Simulation summary

Calculations on the gas-phase dipolar dissociation e⁻ + Mo(OH) → Mo⁺ + OH⁻ + e⁻ with r2SCAN-D4//ωB97X-D3(BJ) (remark: not checked against measurements) yield a thermochemical threshold energy at 0 K of 9.40 eV.
With r2SCAN-D4//ωB97X-D3(BJ), we obtain for the gas-phase dissociative electron attachment e⁻ + Ni(iPr-amd) → Ni + iPr-amd⁻ (iPr-amd: N,N'-diisopropylacetamidinato) (remark: not checked against measurements; an electronic state is unsure) a thermochemical threshold energy at 0 K of 1.41 eV.
Calculations on the SH⁺ + B(SH) + 2e⁻ fragmentation channel of gas-phase B(SH)2 under electron impact with B2GP-PLYP-D3(BJ)//ωB97X-D3(BJ) (remark: not checked against measurements) yield a thermochemical threshold energy at 0 K of 13.80 eV.
Calculations on the gas-phase dissociative electron attachment e⁻ + SiH(NMe2)2 → SiH(NMe2) + NMe2⁻ with CCSD(T)//ωB97X-D3(BJ) (remark: not checked against measurements) yield a thermochemical threshold energy at 0 K of 1.68 eV.
With ωB97M-V//ωB97X-D3(BJ), we obtain for the gas-phase ion-pair formation e⁻ + nPrCOOH → CH3CH2CHC(O)OH⁺ (rearranged) + H⁻ + e⁻ (parent molecule: butyric acid) (remark: not checked against measurements) a thermochemical threshold energy at 0 K of 9.81 eV.
Calculations on dissociative electron attachment to gas-phase TiClBr2 yielding TiBr2⁻ + Cl with PBE0-D3(BJ)//ωB97X-D3(BJ) (remark: not checked against measurements; a ground state's spin is unsure) yield a thermochemical threshold energy at 0 K of 2.92 eV.
With B2GP-PLYP-D3(BJ)//ωB97X-D3(BJ), we obtain for the gas-phase DI channel e⁻ + CF3CH=CF2 → 2e⁻ + CF3CCF2 + H⁺ (parent molecule: 1,1,3,3,3-pentafluoropropene) (remark: this method's mean absolute error is over its lab check's limit) a thermochemical threshold energy at 0 K of 18.59 eV.
Calculations on the gas-phase ion-pair formation e⁻ + Ir(acac)(C4H6) → Ir(C4H6)⁺ + acac⁻ + e⁻ (acac: acetylacetonato, ligand: butadiene) with r2SCAN-D4//ωB97X-D3(BJ) (remark: not checked against measurements) yield a thermochemical threshold energy at 0 K of 8.86 eV.
Calculations on the electron-induced heterolytic cleavage IrHF → IrF⁺ + H⁻ in the gas phase with r2SCAN-D4//ωB97X-D3(BJ) (remark: not checked against measurements; a ground state's spin is unsure) yield a thermochemical threshold energy at 0 K of 11.69 eV.
With ωB97M-V//ωB97X-D3(BJ), we obtain for the gas-phase dissociative ionization e⁻ + Ir(acac)(CO)2 → Ir(CO)2 + acac⁺ (rearranged) + 2 e⁻ (acac: acetylacetonato) (remark: not checked against measurements) a thermochemical threshold energy at 0 K of 12.64 eV.
Calculations on dissociative electron attachment to gas-phase MoOBr yielding MoO⁻ + Br with ωB97M-V//ωB97X-D3(BJ) (remark: not checked against measurements; a ground state's spin is unsure) yield a thermochemical threshold energy at 0 K of 2.85 eV.
With B2GP-PLYP-D3(BJ)//ωB97X-D3(BJ), we obtain for the gas-phase dissociative electron attachment e⁻ + GeCl2(NMe2)2 → GeCl2(NMe2)⁻ + NMe2 (remark: not checked against measurements) a thermochemical threshold energy at 0 K of 0.07 eV.
With CCSD(T)//ωB97X-D3(BJ), we obtain for dissociative electron ionization of gaseous InH3(OH2) to InH3⁺ (as an ion–neutral complex), H2O and 2 electrons (remark: not checked against measurements) a thermochemical threshold energy at 0 K of 10.04 eV.
Calculations on the gas-phase dissociative electron attachment e⁻ + Ta(NtBu)Br2 → TaBr2⁻ + NtBu with B2GP-PLYP-D3(BJ)//ωB97X-D3(BJ) (remark: not checked against measurements; a ground state's spin is unsure) yield a thermochemical threshold energy at 0 K of 4.84 eV.
Calculations on the gas-phase dissociative electron attachment e⁻ + Nb(O)Me2 → Nb(O)Me⁻ + CH3 with PBE0-D3(BJ)//ωB97X-D3(BJ) (remark: not checked against measurements; a ground state's spin is unsure) yield a thermochemical threshold energy at 0 K of 1.92 eV.
With r2SCAN-D4//ωB97X-D3(BJ), we obtain for the gas-phase dissociative electron attachment e⁻ + Nb(vinyl)Cl4 → Nb(vinyl)Cl3⁻ + Cl (remark: not checked against measurements) a thermochemical threshold energy at 0 K of 1.15 eV.
With CCSD(T)//ωB97X-D3(BJ), we obtain for gas-phase negative ion formation via e⁻ + IrH2F → IrH2 + F⁻ (remark: not checked against measurements) a thermochemical threshold energy at 0 K of 0.66 eV.
Calculations on the electron-induced heterolytic cleavage GeFI2 → GeI2⁺ + F⁻ in the gas phase with r2SCAN-D4//ωB97X-D3(BJ) (remark: not checked against measurements) yield a thermochemical threshold energy at 0 K of 9.12 eV.
Calculations on gas-phase ion-pair production with cation rearrangement (e⁻ + SiCl3(OCH2CF3) → SiCl2(OCH2CF3)⁺ + Cl⁻ + e⁻) with ωB97M-V//ωB97X-D3(BJ) (remark: not checked against measurements) yield a thermochemical threshold energy at 0 K of 7.81 eV.
With B2GP-PLYP-D3(BJ)//ωB97X-D3(BJ), we obtain for gas-phase negative ion formation via e⁻ + GaH(OH) → Ga(OH) + H⁻ (remark: not checked against measurements) a thermochemical threshold energy at 0 K of 0.48 eV.
With r2SCAN-D4//ωB97X-D3(BJ), we obtain for the gas-phase dissociative electron attachment e⁻ + MeCH=NH → HCNH + CH3⁻ (parent molecule: ethanimine) (remark: not checked against measurements) a thermochemical threshold energy at 0 K of 3.65 eV.
With CCSD(T)//ωB97X-D3(BJ), we obtain for the gas-phase EI fragmentation pathway GaH2Cl + e⁻ → GaHCl + H⁺ + 2e⁻ (remark: not checked against measurements) a thermochemical threshold energy at 0 K of 16.96 eV.
Calculations on the gas-phase ion-pair formation e⁻ + W(iPr)Cl5 → WCl5⁻ + iPr⁺ + e⁻ with r2SCAN-D4//ωB97X-D3(BJ) (remark: not checked against measurements) yield a thermochemical threshold energy at 0 K of 5.07 eV.
Calculations on the gas-phase dissociative electron attachment e⁻ + TaCl4(StBu) → TaCl3(StBu) + Cl⁻ with r2SCAN-D4//ωB97X-D3(BJ) (remark: not checked against measurements) yield a thermochemical threshold energy at 0 K of 0.03 eV.
With r2SCAN-D4//ωB97X-D3(BJ), we obtain for the gas-phase ion-pair formation e⁻ + Ru(PhEt)(dmbd) → Ru(PhEt)⁻ + dmbd⁺ + e⁻ (PhEt: ethylbenzene, dmbd: 2,3-dimethylbutadiene) (remark: not checked against measurements) a thermochemical threshold energy at 0 K of 11.29 eV.
Calculations on the NH3⁺ + TiF4 + 2e⁻ fragmentation channel of gas-phase TiF4(NH3) under electron impact with r2SCAN-D4//ωB97X-D3(BJ) (remark: not checked against measurements) yield a thermochemical threshold energy at 0 K of 10.70 eV.
Calculations on the gas-phase dissociative ionization e⁻ + ZrCp(OH)3 → ZrCp(OH)2⁺ + OH + 2 e⁻ with PBE0-D3(BJ)//ωB97X-D3(BJ) (remark: not checked against measurements) yield a thermochemical threshold energy at 0 K of 10.81 eV.
Calculations on the gas-phase ion-pair formation e⁻ + TaCl5(thf) → TaCl4(thf)⁺ + Cl⁻ + e⁻ (thf: tetrahydrofuran) with B2GP-PLYP-D3(BJ)//ωB97X-D3(BJ) (remark: not checked against measurements) yield a thermochemical threshold energy at 0 K of 6.61 eV.
Calculations on the gas-phase dissociative ionization e⁻ + ZnMe2(SMe2) → ZnMe(SMe2) + CH3⁺ + 2 e⁻ with B2GP-PLYP-D3(BJ)//ωB97X-D3(BJ) (remark: not checked against measurements) yield a thermochemical threshold energy at 0 K of 12.88 eV.
With r2SCAN-D4//ωB97X-D3(BJ), we obtain for the gas-phase dissociative ionization e⁻ + Ru(NMe2)2 → Ru(NMe2)⁺ + NMe2 + 2 e⁻ (remark: not checked against measurements; a ground state's spin is unsure) a thermochemical threshold energy at 0 K of 9.59 eV.
Calculations on the gas-phase dissociative ionization e⁻ + ZrH2F2 → ZrHF2⁺ + H + 2 e⁻ with PBE0-D3(BJ)//ωB97X-D3(BJ) (remark: not checked against measurements) yield a thermochemical threshold energy at 0 K of 10.73 eV.
With CCSD(T)//ωB97X-D3(BJ), we obtain for the gas-phase dissociative electron attachment e⁻ + iPrNH2 → CH3CHNH2⁻ + CH3 (parent molecule: isopropylamine) (remark: not checked against measurements) a thermochemical threshold energy at 0 K of 3.93 eV.